Simulation summary

gas-phase reaction Ta(N(CH3)2)5 → TaH(N(CH3)2)4 + CH3NCH2
functional: rev-vdW-DF2//PBE0-D3(BJ)
remark: not checked against measurements
reaction enthalpy at 298 K: 148.1 kJ/mol

the gas-phase protolysis WCl6 + (CH3)2NNH2 → W(CH3N(CH3)NH)Cl5 + HCl
functional: ωB97M-V//ωB97X-D3(BJ)
remark: this method missed its lab check on transition metals' reaction enthalpies
reaction enthalpy at 298 K: -76.4 kJ/mol
Gibbs energy of reaction at 100 °C and 1 bar: -68.4 kJ/mol
Gibbs energy of reaction at 200 °C and 1 bar: -66.5 kJ/mol
Gibbs energy of reaction at 300 °C and 1 bar: -64.8 kJ/mol
Gibbs energy of reaction at 400 °C and 1 bar: -63.2 kJ/mol

homogeneous gas-phase protolytic reaction between GeH4 and HCOOH producing GeH3OCHO and H2
functional: r2SCAN-D4//ωB97X-D3(BJ)
reaction enthalpy at 298 K: -27.4 kJ/mol

gas-phase reaction In(OiPr)3 → In(OH)(OiPr)2 + propene
functional: ωB97M-V//PBE0-D3(BJ)
remark: not checked against measurements
reaction enthalpy at 298 K: 63.5 kJ/mol
Gibbs energy of reaction at 298 K and 1 bar: 4 kJ/mol
Gibbs energy of reaction at 500 K and 1 bar: -38 kJ/mol
Gibbs energy of reaction at 700 K and 1 bar: -81 kJ/mol

homogeneous gas-phase protolytic reaction between MoO2Br2 and H2O2 producing MoO2(OOH)Br and HBr
functional: PBE0-D3(BJ)//ωB97X-D3(BJ)
remark: the same calculation in ωB97M-V missed its lab check on transition metals' reaction enthalpies
reaction enthalpy at 298 K: 23.5 kJ/mol

the gas-phase abstraction NbBr5 + SiH3 → NbBr4 + SiH3Br
functional: PW6B95-D3(BJ)//ωB97X-D3(BJ)
remark: the same calculation in ωB97M-V missed its lab check on transition metals' reaction enthalpies
reaction enthalpy at 298 K: -174.3 kJ/mol

gas-phase SiH2Cl2 activation by Ni(CO)3 through oxidative addition to yield NiH(SiHCl2)(CO)3
functional: r2SCAN-D4//ωB97X-D3(BJ)
remark: the same calculation in ωB97M-V missed its lab check on transition metals' reaction enthalpies; the bond is only partly broken in the product
reaction enthalpy at 298 K: -39.2 kJ/mol

TaBr5 + Si2H6 → Ta(SiH3)Br4 + SiH3Br (silylation, gas phase)
functional: r2SCAN-D4//ωB97X-D3(BJ)
remark: not checked against measurements
reaction enthalpy at 298 K: 37.9 kJ/mol

the gas-phase reaction InCp3 + H2O → InCp2(OH) + CpH
functional: r2SCAN-D4//PBE0-D3(BJ)
remark: not checked against measurements
reaction enthalpy at 298 K: 19.4 kJ/mol

the gas-phase protolysis Rh(CH2CHCH2)(CO)2 + HCOOH → Rh(HCOO)(CO)2 + CH3CHCH2
functional: CCSD(T)//ωB97X-D3(BJ)
remark: the same calculation in ωB97M-V missed its lab check on transition metals' reaction enthalpies
reaction enthalpy at 298 K: -1.8 kJ/mol

the gas-phase reaction RuOF3 → RuF3 + O
functional: ωB97M-V//PBE0-D3(BJ)
remark: not checked against measurements
reaction enthalpy at 298 K: 366.7 kJ/mol

ZnCl2 + Si2H6 → Zn(SiH3)Cl + SiH3Cl (silylation, gas phase)
functional: PBE0-D3(BJ)//ωB97X-D3(BJ)
remark: not checked against measurements
reaction enthalpy at 298 K: -1.6 kJ/mol